Computed values

At the HSE06 ΔSCF on r2SCAN geometries level, an O atom (of a hydroxyl; neighbours Ga at 1.92 Å (which has 5 O), Zn at 2.07 Å (4 O), In at 2.52 Å (5 O); H at 0.992 Å; 0.99 Å from the defect) at interstitial H (charge +1; as a hydroxyl; nearest metals Zn at 2.3 Å, Ga at 2.4 Å, Zn at 2.7 Å, In at 2.8 Å and Ga at 2.9 Å) in amorphous 3:1:2 indium-gallium-zinc oxide (remark: a learned potential made the glass; without the cell's charged background, about 0.2 eV higher per unit of positive charge) shows a ΔE_B(O 1s) with respect to the pristine-film O average of 1.50 eV.
According to r2SCAN+rVV10, an O atom (in ClMoO2; bonded to Mo, and to Si and Ti of the surface) of reacted MoO2Cl2 (split into ClMoO2 (on Si and Ti) and Cl (on Ti)) on clean C54-TiSi₂(001) slab (at a coverage of 0.64/nm²) (remark: the thin slab distorts; the surface is metastable, as it has a lower form; other products may be lower) has a r(O-Mo) of 1.97 Å, a distance from adsorbate O to the bonded surface Si atom of 1.85 Å, a distance from adsorbate O to the bonded surface Ti atom of 2.15 Å and a perpendicular height above the outermost heavy atom of the adsorbate-free substrate of 1.4 Å.
At the r2SCAN+rVV10 level, Co_Cd in wurtzite cadmium monosulfide (#186) shows a cobalt Bader net charge at a total defect charge of +1 of 1.08 e and a cobalt Bader net charge at a total defect charge of 0 of 0.98 e.
At the r2SCAN+rVV10//rev-vdW-DF2 level, solid Fe(C8H7F3NOS)2(OtBu) (C8H7F3NOS has SMILES Cc1nc(C=C([O-])C(F)(F)F)sc1C) (molecular crystal, space group P-1, 2 formula units per primitive cell) (remark: the same calculation in rev-vdW-DF2 missed its lab check on differences between like compounds) shows a ΔE_sub (static, no vibrations) of 196.7 kJ/mol and a sublimation enthalpy at 298 K, estimated as the static lattice energy magnitude minus 2RT of 191.8 kJ/mol.
At the LC-ωPBE-D3(BJ)/SMD//B3LYP-D4 level, the breaking of the Si-Ge bond in a cluster model of SiGe, Si(SiH₃)₂(OH)-GeH₃, on reaction with OH⁻ in the aqueous phase (3 additional explicit water molecules, 1 M etchant, direct pathway without adduct formation) (remark: this method missed its lab check) shows a relative Gibbs energy of the pre-reactive complex (25 °C, separated reactants as zero) of -12.9 kJ/mol, a Gibbs free energy of the first transition state (Si-O bond formation and Si-Ge bond cleavage) relative to the separated reactants at 25 °C of 48.4 kJ/mol, a ΔG of the intermediate vs. separated reactants (bond broken, new group bound to the center, 25 °C) of 3.1 kJ/mol, a G_rel of the 2nd TS (H transfer, 25 °C, reference: reactants at infinite separation) of 14.4 kJ/mol and a Gibbs free energy of the product complex relative to the separated reactants at 25 °C of -70.3 kJ/mol.
According to ωB97M-V/SMD//B3LYP-D4, the wet chemical oxidation of the Ge-Si bond in SiGe (cluster model Ge(OH)₂F-SiH₃) by aqueous H₂O₂ (3 more waters included explicitly, 1 mol dm⁻³ etchant, oxidation proceeds stepwise) (remark: this method missed its lab check; ωB97M-V's barriers for Ge and SiGe are far above those from measured etch rates) has an effective activation Gibbs energy at 25 °C (maximum rise above the lowest preceding minimum, reactants included) of 95.5 kJ/mol, a lg(k/s⁻¹) per bond from Eyring theory at 25 °C and c(etchant) = 1 mol/L of -3.9 and a dilute-limit log k at 25 °C (k = second-order Eyring rate constant per bond in M⁻¹ s⁻¹) of 3.2.
According to r2SCAN, an O atom (bonded to 2 In and 2 Ga; 3.06 Å from the defect) at an O vacancy (charge 0; the missing O was bonded to 2 In and 1 Ga; nearest metals Ga at 1.6 Å, In at 2.2 Å, In at 2.6 Å, Ga at 3.0 Å and In at 3.6 Å) in amorphous ternary oxide containing indium and gallium in a mole ratio of 3 to 1 (remark: such values missed their lab check; a learned potential made the glass) has a nuclear quadrupole coupling constant C_Q of ¹⁷O of -2.60 MHz and an electric field gradient asymmetry parameter of 0.47.
At the r2SCAN level, an extra Cu atom in amorphous ZnSnO3 (mean over cells' lowest sites) (remark: not checked against measurements; a learned potential made the glass; charge or spin leaves the guest in some cells; a charge between them is left out, as it didn't stay on the guest; inside a band) shows an E(-/+) - E_VBM of 1.29 eV.
At the ωB97M-V//ωB97X-D3(BJ) level, the gas-phase dissociative electron attachment e⁻ + Zn(allyl)Me → Zn(allyl)⁻ + CH3 (remark: not checked against measurements) shows a thermodynamic threshold energy at 0 K of 1.89 eV.
According to HSE06 on r2SCAN geometries, a Zn atom (neighbours O at 1.90, 1.99, 2.01 and 2.13 Å; H at 1.74 Å; nearest metal Zn at 2.96 Å; 1.74 Å from the defect) at interstitial H (charge 0; as H on metal; nearest metals Zn at 1.7 Å, Zn at 1.8 Å, Ga at 2.9 Å, Ga at 3.0 Å and In at 3.1 Å) in amorphous 1:4:1 indium-gallium-zinc oxide (remark: a learned potential made the glass; the structure isn't a minimum in HSE06; this form is never the stable one in HSE06) has a site-projected s spin magnetisation (PAW sphere) of -0.011 electrons, a p-electron spin moment of the atom within its PAW sphere of 0.009 electrons and an atomic d spin population ρ_d within the PAW radius of 0.067 electrons.
At the transition-state theory on HSE06-D3(BJ)//r2SCAN+rVV10 level, the reaction O-H* + MoOF4 → O-MoOF3* + HF on non-crystalline HfO₂ with 6.7 surface OH groups per square nanometer (cell footprint 1.19 nm², gas pressure set to 10 Pa) (remark: r2SCAN+rVV10 missed its lab check on sticking probabilities; includes a rearrangement of the surface; one patch of a glass that a learned potential made; the adsorbed molecule has a nearly broken bond; the products lie above the transition state; the saddle covers only part of the step) shows an Arrhenius activation energy E_a with the adsorbed state as initial state, T = 250 °C of 0.72 eV and a base-10 logarithm of the unimolecular rate constant from the adsorbed state in s⁻¹ at 250 °C of 6.0.
At the ωB97M-V//ωB97X-D3(BJ) level, gaseous La(OH) (name: hydroxolanthanum) shows a La 5d component of the MO hosting the attached electron after geometry relaxation of the anion of 91 %, a share of the attached electron's orbital in the relaxed anion not accounted for by the isolated atoms' occupied shells of 6 % and a root-mean-square radius of the excess electron's orbital at the optimized anion geometry of 2.0 Å.
At the ωB97X-D3(BJ) level, the transition state of the gas-phase reaction Ru(C2H5)Cp(CO)2 + HOSiH2OSiH2OH → Ru(OSiH2OSiH2OH)Cp(CO)2 + C2H6 (singlet path, step 2 of 2; second reactant: a molecular model of a pair of neighbouring silanols; surface modeled: silica) shows a Ru–C distance (bond broken in the reaction) of 2.99 Å, a MBO(Ru–C) for the bond broken during the reaction of 0.18, a H–O distance (bond broken in the reaction) of 2.16 Å, a MBO(H–O) for the bond broken during the reaction of 0.04, a r(Ru–O) for the bond made in the reaction of 2.99 Å and a Ru-O MBO (bond formed on reaction) of 0.08.
According to rev-vdW-DF2, the reaction H2* → 2 H* on Si-terminated NiSi2(111) (remark: this method missed its lab check) has a forward activation barrier from the adsorbed reactant of 0.80 eV and a transition-state level on the energy profile, with the gas-phase reactant as zero of 0.75 eV.
According to r2SCAN-D4//ωB97X-D3(BJ), bond scission in a free HfCl₄(PH₃) molecule to form HfCl₄ and PH₃ (remark: not checked against measurements) has a 0 K bond dissociation energy of 0.39 eV.
According to rev-vdW-DF2, the band of the umbrella of CH3 bonded to N (4 modes per cell) at the reacting site after the step Si-H* + HfCp(NMe2)3 → Si-Hf(C5H5)(NMe2)2* + HNMe2 on H-saturated Si(100)-2×1 (two H per dimer, one on each Si) (simulation cell of 1.2 nm²) (remark: not checked against measurements; the product may have lower forms) has an IR intensity per cell with the field normal to the surface of 1.8 km/mol.